wurtzite CdS (P6₃mc) in which 2.78% of the Cd sites hold Ga, a dopant density of 5.5×10²⁰ cm⁻³, periodic impurity array (q = 0), undoped r2SCAN+rVV10 latt. params., w/o SOC by LAK on r²SCAN geometries (remark: not checked against measurements) => doping-induced valence band edge shift (aligned at the host cores) -0.034 eV, valence-band-edge spectral weight after doping 93 %, atom-projected weight of Ga at the valence band edge EV 0.1 %, host-core-aligned shift of the conduction band minimum (CBM) with doping -0.102 eV, Bloch spectral weight of the CB edge 96 %, gallium character of the conduction band edge 4.1 %
rutile GeO2, complex of germanium-site aluminum and the hydrogen interstitial, charge 0, C1 symmetry, local vibrational mode: the highest of 4, mainly a stretch of O-H by r2SCAN => H→D isotope shift of the defect's harmonic vibrational frequency -923.0 cm^-1, H/D wavenumber ratio in the harmonic approximation on deuteration of the defect 1.374, change in harmonic vibrational frequency on ¹⁸O labelling of one ¹⁶O lying 0.98 Å from the H of the defect -10.8 cm^-1
ZrHfO4 (Pc), complex of hafnium-site gallium and the hydrogen interstitial, polar orthorhombic phase, Hf and Zr in alternate (001) planes, charge -1, spin 1/2, about C1 symmetry, nucleus: H with 1 O at 1.02 Å, 1 Ga at 1.90 Å and 1 Hf at 2.56 Å, part of the defect, 1.9 Å from the atom with the most spin by r²SCAN on HSE06 geometries (remark: this charge is never the stable one) => A_iso(¹H) 53.7 MHz, ¹H anisotropic hyperfine constant b (A∥ = a + 2b) 30.6 MHz, local spin population from Voronoi analysis 0.226 electrons
gaseous GeO(OH)2, name: dihydroxooxogermanium by G0W0@ωB97X-D3(BJ)//ωB97X-D3(BJ) => binding energy of occupied level 7, counted from the highest, with levels of like energy grouped 17.5 eV
monoclinic HfO2 (P21/c), Sr on Hf's site next to Ta on Hf's site, charge -2, spin 1/2, about C1 symmetry, nucleus: Hf with 7 O at 2.07 to 2.26 Å, 3.41 Å from the atom with the most spin by DD-PBE0 on HSE06 geometries => local spin population from Voronoi analysis 0.010 electrons
gas-phase formation of B(NH2)3 and HBr from BBr(NH2)2 and NH3 by protonolysis by PW6B95-D3(BJ)//ωB97X-D3(BJ) => reaction enthalpy ΔHr (298 K) 7.7 kJ/mol
gaseous Co(acac)(C2H4), name: (acetylacetonato)(ethylene)cobalt by ωB97M-V//ωB97X-D3(BJ) => Co 3d AO contribution to the ionized MO (vertical ionization) 91 %, RMS radius of the orbital vacated by vertical ionization 1.0 Å
isolated slab of 10 cation layers cleaved from bulk α-Ga2O3 (corundum, R-3c) along the (10-10) plane, indexed with a = 5.0 Å, b = 5.0 Å, c = 13.4 Å, coverage of 7 H2O per 67 Å² on each surface by r²SCAN+rVV10 (remark: not checked against measurements; some molecules are loosely bound and turn easily; sensitive to the arrangement of H) => ⟨d(OH–cation)⟩ for OH shared by 3 cations (lower-vacuum-level surface) 2.08 Å, mean q_Bader of OH bound to 3 cations (face with lower E_vac) -0.67 e, mean Bader charge of H2O bound to no cations (at the face with the lower vacuum level) 0.01 e, average bond length of H2O bonded to 1 cation on the surface with the lower vacuum level 1.98 Å, mean net charge per H2O from Bader analysis (bound to 1 cation, lower-vacuum-level face) 0.02 e
interstitial Ga atom in the vicinity of the a-Al2O3/a-InGa3Zn2O8 interface, 1.8 Å into the amorphous InGa3Zn2O8 from interface 1, bonded to 4 O at charge +3, bonded to 3 O + 1 Zn at charge +1, Fermi level at the VBM of amorphous InGa3Zn2O8, against α-Ga by HSE06 (remark: one site in one model; includes a wider rearrangement of the stack; not converged with the cell's size; a hybrid's energy for a metal is a doubtful reference; not checked against measurements) => formation energy of the defect with charge q = +1 -2.59 eV
shorted MIM capacitor with a wurtzite Al0.67Sc0.33N(0001) dielectric and Pt(111) electrodes, 8 cation planes thick, ordered alloy with zigzag chains of the rarer cation, fcc Pt strained to fit the film, abrupt single-domain model, with Sc in place of all the outermost cations at its top interface, polarized toward the top interface by RPBE on r²SCAN+rVV10 geometries (remark: not checked against measurements) => out-of-plane electric field in the film (negative when opposite to the polarization) 5.8 MV/cm
amorphous SiO2 with 4.1 OH per nm², band of the symmetric C-H stretch of CH2 bonded to two C (one mode per cell) at the reacting site before the step O-H* + O-Ru(EtCp)* → (O)2Ru* + EtCpH (earlier: Ru(EtCp)(dmpd) binds at O-H and loses dmpd as Hdmpd; dmpd = 2,4-dimethylpentadienyl), 1.5 nm² cell by rev-vdW-DF2 (remark: such values missed their lab check in r2SCAN+rVV10; one small patch, and a learned potential made the glass) => harmonic vibrational wavenumber ν̃ 2900 cm^-1
elementary step H2O(ad) → OH(ad) + H(ad) on acac-modified Ru(10-15) (ligand density 1.8 nm⁻²), 1.69 nm² cell, acac: acetylacetonate by optB88-vdW//rev-vdW-DF2 (remark: the same calculation in rev-vdW-DF2 missed its lab check on clean surfaces' barriers; the clean surface's cell may differ in width) => ΔEa,app (covered − clean), with gas-phase reference states 0.13 eV